First-principles data

PbMnI4 (R-3m) | r2SCAN+rVV10 | net moment 0.83 μB/atom
AgZn<sub>2</sub>InS<sub>4</sub> (silver zinc indium sulfide) (I-4, #82) | HSE06 | calculated least direct gap 2.14 eV
LaMnAsSe (Pmmn, #59) | r2SCAN | net moment 0.00 μB/atom
TaTeI3 (C2/m) | r2SCAN+D4 | energy of formation -0.43 eV/atom
Mn<sub>3</sub>Rh<sub>4</sub>Sb<sub>3</sub> (manganese rhodium antimonide) (Imm2, #44) | r2SCAN+rVV10 | volume 17.2 Å³/atom
TlSbTeSe (P2<sub>1</sub>/m, #11) | r2SCAN+rVV10 | net moment 0.00 μB/atom
TaFeP (tantalum iron phosphide) (Pnma, #62) | r2SCAN | volume 12.4 Å³/atom
4H-BaCrO<sub>3</sub> | r2SCAN+U | volume 12.8 Å³/atom
LiCo(SO<sub>4</sub>)<sub>2</sub> (C2/m, #12), element: Li | r2SCAN+U | mean binding energy of the Li 5.90 eV per atom | mean voltage for removing all the Li 5.90 V | swelling with the Li, against the emptied crystal -3.1 % | energy above rivals with all the Li removed 78 meV per atom | mean voltage of taking out all its Li 5.90 V
BeLi3O3Rb (P2_1, #4) | a learned potential, on a structure that the potential relaxed and DFT didn't | volume by a learned potential, on a structure that it relaxed and DFT didn't 10.64 Å³ per atom | formation energy by a learned potential, on a structure that it relaxed and DFT didn't -2.201 eV per atom | energy above rivals by a learned potential, on a structure that it relaxed and DFT didn't 20 meV per atom
NiMoO<sub>4</sub>(OH) (P-1, #2) | r2SCAN+U (remark: the magnetic order is undecided) | largest atomic moment 1.68 μB | magnetisation 0.12 T | lead of parallel spins over the best other order 0.0 meV per magnetic atom
Ba-Au-Ga compound BaAu<sub>4</sub>Ga<sub>4</sub> (I4/m, #87), spin-restricted | r2SCAN | volume 21.5 Å³/atom
Tl<sub>3</sub>AsSe<sub>3</sub> (thallium arsenic selenide) (R3m, #160) | a learned potential, harmonic, on a structure that the potential relaxed and DFT didn't | lowest optical phonon at Γ (negative if imaginary) by a learned potential 24 cm⁻¹ | highest phonon at Γ without the LO shift by a learned potential 244 cm⁻¹ | lowest phonon among the waves that double the cell (negative if imaginary) by a learned potential 17 cm⁻¹ | most imaginary phonon (negative, or 0 if there is none) by a learned potential 0 cm⁻¹ | top of the phonon spectrum by a learned potential 252 cm⁻¹ | mean phonon frequency by a learned potential 91 cm⁻¹
LiOH·2H<sub>2</sub>O (P1, #1) | r2SCAN+D4 | volume 7.0 Å³/atom
Rb3CrCl5 (C2/c) | r2SCAN+U | energy of formation -1.91 eV/atom
RbAlW<sub>2</sub>O<sub>8</sub> (rubidium aluminium tungstate) (P2, #3) | r2SCAN | energy of formation -2.40 eV/atom